Mg$_6$Ga$_2$N (Fm$\bar{3}$m), (1 1 1) surface, 5.0 Å film by rev-vdW-DF2 → work function 4.01 eV
Hf$_2$TaRu (P4/mmm), (1 1 0) surface, 6.8 Å film by PBEsol → work function 4.32 eV
BaPt$_4$B$_4$ (I4/m), (0 0 1) surface, 3.5 Å film by PBEsol → work function 3.85 eV
Zr$_4$Zn$_2$S (C2/m), (1 0 0) surface, 4.4 Å film by r2SCAN → work function 3.54 eV
L21 YCu$_2$In, (1 1 0) surface, 9.2 Å film by HISS (remark: doubtful: the cells may differ in a second way, such as a distortion that only some of them made, so their differences needn't come from the stated change) → work function 3.95 eV
Ni$_5$Ge (C2/m), (1 0 0) surface, 11.0 Å film by r²SCAN+rVV10 → work function 4.44 eV
Ba2Zn (I4/mcm), (101) surface, 5.5 Å film by optPBE-vdW → work function 2.52 eV
NiAs-type cobalt monoantimonide (P6$_3$/mmc), (11$\bar{2}$0) surface, 5.7 Å film by r²SCAN+rVV10 (remark: doubtful) → work function 4.71 eV